Q: What does transition-state theory on rev-vdW-DF2//r2SCAN+rVV10 give for H2 adsorbed on TiN(111), with a full layer of O in the places of the next N, and H on one O in three, carrying the product of O-H* + Ru(EtCp)2 → O-Ru(EtCp)* + EtCpH (surface cell area 0.93 nm²) (remark: not checked against measurements; the precursor's own reaction is doubtful; the reference surface relaxed to a lower form)?
A: The Arrhenius activation energy for molecular desorption (250 °C) is 0.02 eV, the log10 of the molecular desorption rate constant in s⁻¹ at 150 °C is 12.4, the log10 of the molecular desorption rate constant in s⁻¹ at 250 °C is 12.4, the log10 of the molecular desorption rate constant in s⁻¹ at 350 °C is 12.4 and the log10 of the molecular desorption rate constant in s⁻¹ at 450 °C is 12.4.

Q: What does transition-state theory on optB88-vdW//r2SCAN+rVV10 give for MoO2Cl2 adsorbed on a full inhibitor layer of aniline (bound by aniline + NH2* → C6H6N* + NH3; 3.8 per nm²), less one molecule per cell, on aminated m-HfO2(001) (3.8 μ-NH2 and 3.8 μ-OH per nm²) (surface cell area 1.06 nm²) (remark: not checked against measurements; the slab has a lower form; with estimated vibrations)?
A: The Arrhenius activation energy for molecular desorption (400 °C) is 1.37 eV, the log10 of the molecular desorption rate constant in s⁻¹ at 250 °C is 5.4, the log10 of the molecular desorption rate constant in s⁻¹ at 400 °C is 8.4 and the log10 of the molecular desorption rate constant in s⁻¹ at 550 °C is 10.2.